{"formula": "ruthenium (10-10) surface, bare before adsorption, with 4.4 × 10¹⁴ Cl atoms/cm² adsorbed", "case": "reaction HCl(g) → Cl(surface) + 1/2 H2(g), 0.92 nm² slab cell", "xc": "rev-vdW-DF2//r²SCAN+rVV10", "remark": "r2SCAN+rVV10 missed its lab check; its electronic state is in doubt; r2SCAN+rVV10's magnetism here may be an artefact", "mean ΔE_rxn from zero up to this coverage [eV]": -1.78}
{"formula": "V_O filled by one H in amorphous In-Ti-O, In:Ti = 5:1", "case": "averaged across sites", "xc": "HISS + transition-state theory with r²SCAN prefactors", "remark": "a learned potential made the glass; not checked against measurements; in r2SCAN it would probably ionise first at some sites", "log₁₀ Γ (Γ in s⁻¹), minimum-barrier H hop between metal sites, charge +1, T = 100 °C": -6.2, "log₁₀ Γ (Γ in s⁻¹), minimum-barrier H hop between metal sites, charge +1, T = 250 °C": -0.6, "log₁₀ Γ (Γ in s⁻¹), minimum-barrier H hop between metal sites, charge +1, T = 400 °C": 2.4}
{"formula": "aqueous cleavage of the Si-Si bond of Si(OH)F-Si on an edge of a ten-atom cage cut from silicon and capped with H, as on a (100) face (a cluster model of silicon) by acid hydrolysis with H3O⁺", "case": "extra explicit waters: 3, etchant: 1 M, mechanism: direct (no adduct), path: alternative to the lowest found", "xc": "r²SCAN-D4/SMD//B3LYP-D4", "remark": "this method missed its lab check; probably too high, as the hydronium must stay beside the bond", "ΔG‡ at 25 °C (maximum rise in G from the reactants or any prior minimum) [kJ mol⁻¹]": 125.3}
{"formula": "baddeleyite-type hafnia", "case": "sulfur–hydrogen complex (S_O–Hᵢ), O site with 3 Hf ligands, mean bond length 2.08 Å, net spin moment 1 μB when the charge is +2 and 0 μB when it is +1", "xc": "hybrid DFT (HSE06)", "remark": "it has rearranged away from the named sites; one charge is never the lowest (negative U); such values missed their lab check", "photoluminescence linewidth at 0 K for recombination of a conduction-band electron with the defect in charge state +2 [eV]": 0.61}
{"formula": "reactant complex of the gas-phase ligand exchange TaBr5 + Al(N(CH3)2)3 → Ta(N(CH3)2)Br4 + Al(N(CH3)2)2Br", "case": "spin multiplicity 1", "xc": "PBE0-D3(BJ)//ωB97X-D3(BJ)", "remark": "not checked against measurements", "H(298 K) − ΣH(free reactants, 298 K) [kJ mol⁻¹]": -47.0}
{"formula": "inward H diffusion at the ε-TaN(10-11) surface with N termination", "case": "1.2 H/nm², most stable surface site → most stable subsurface site within the top 2.15 Å", "xc": "BEEF-vdW on rescaled rev-vdW-DF2 geometries", "remark": "not checked against measurements", "zero-point-exclusive overall barrier height [eV]": 1.41}
{"formula": "amorphous InGaZnO₄ surface carrying 6.9 × 10¹⁴ OH/cm²", "case": "band of the antisymmetric Si-Cl stretch of Cl bonded to Si (3 modes per cell) at the reacting site before the step O-H* + O-Si(SiCl3)Cl2* → (O)2Si(SiCl3)Cl* + HCl (earlier: Si2Cl6 binds at O-H and loses Cl as HCl; SiCl3 = trichlorosilyl), 1.2 nm² per periodic cell", "xc": "r²SCAN+rVV10", "remark": "not checked against measurements; one small patch, and a learned potential made the glass", "infrared intensity I_⊥ (per cell, field perpendicular to the surface plane) [km/mol]": 56}
{"formula": "clean Ir(111)", "case": "band of the rock of CH2 bonded to two C (the lower in wavenumber of 2 such; 2 modes per cell) at the reacting site after the step Ru(EtCp)2 → C14H17Ru* + H* (Ru(EtCp)2 dissociates at a C-H bond of an ethyl's CH3), 1.0 nm² per periodic cell", "xc": "r²SCAN+rVV10", "remark": "not checked against measurements; the product may have lower forms", "infrared intensity I_⊥ (per cell, field perpendicular to the surface plane) [km/mol]": 7.5}